Calculated properties

| Formula | Symmetry | Case | Functional | Result |
|---|---|---|---|---|
| tetragonal TiIrCo6 | P4/mmm, no. 123 | neutral cobalt vacancy (next to 8 Co and 4 Ir), 32-atom supercell | DFT-PBEsol | density of states N(E) averaged over approximately EF ± 0.4 eV 1.467 states/eV per atom; degree of spin polarisation around EF 0.60 %; total spin moment ms of the cell 3.788 Bohr magnetons; largest local spin magnetic moment μ_spin 0.674 Bohr magnetons |
| WC-type ruthenium monoboride | - | cobalt-for-ruthenium substitution, 1 of 18 replaced | DFT-HSE06 | density of states N(E) averaged over approximately EF ± 0.4 eV 0.225 states/eV per atom |
| Sc3HfPd4 | R-3m | W substituting for Hf, 1 in 4 | DFT-HSE06 | density of states N(E) averaged over approximately EF ± 0.4 eV 0.554 states/eV per atom |
| triclinic Sn2Ge5 | P-1, no. 2 | phosphorus-for-germanium substitution (site 2 of 5), 1 of 20 replaced | DFT-HSE06 | density of states N(E) averaged over approximately EF ± 0.4 eV 0.122 states/eV per atom |
| rhombohedral Mg3RuO6 | R-3, no. 148 | manganese-for-ruthenium substitution (site 2 of 2), 1 of 4 replaced | DFT-r2SCAN | density of states N(E) averaged over approximately EF ± 0.4 eV 0.339 states/eV per atom; degree of spin polarisation around EF 83.05 %; total spin moment ms of the cell 7 Bohr magnetons; largest local spin magnetic moment μ_spin 2.509 Bohr magnetons |
| MgLa2Co2 | P4/mbm | - | DFT-PBEsol | density of states N(E) averaged over approximately EF ± 0.4 eV 1.232 states/eV per atom |
| Y8C3NS4 | R-3m | - | mBEEF | density of states N(E) averaged over approximately EF ± 0.4 eV 0.146 states/eV per atom |
| rhombohedral Hf2RhAl3 | R-3m, no. 166 | gold-for-rhodium substitution, 1 of 4 replaced | DFT-PBEsol | density of states N(E) averaged over approximately EF ± 0.4 eV 0.743 states/eV per atom |
| monoclinic SnGe | Cm, no. 8 | - | optB88-vdW | density of states N(E) averaged over approximately EF ± 0.4 eV 0.122 states/eV per atom |
| trigonal Mg6IrPd2 | P-3m1, no. 164 | neutral magnesium vacancy (next to 3 Ir, 7 Mg and 4 Pd), 36-atom supercell | rev-vdW-DF2 | density of states N(E) averaged over approximately EF ± 0.4 eV 0.344 states/eV per atom |
| tetragonal TiCo2Pt | P4/mmm, no. 123 | neutral titanium vacancy, 32-atom supercell | DFT-r2SCAN | density of states N(E) averaged over approximately EF ± 0.4 eV 0.602 states/eV per atom; degree of spin polarisation around EF -79.89 %; total spin moment ms of the cell 18.19 Bohr magnetons; largest local spin magnetic moment μ_spin 1.689 Bohr magnetons |
| orthorhombic Cu2ZnAlGa | Fmm2, no. 42 | - | DFT-r2SCAN | density of states N(E) averaged over approximately EF ± 0.4 eV 0.250 states/eV per atom; ΔH_mix relative to Cu2ZnAl2 (Pmmn) and Cu2ZnGa2 (Pmmn) 1.629 meV/atom |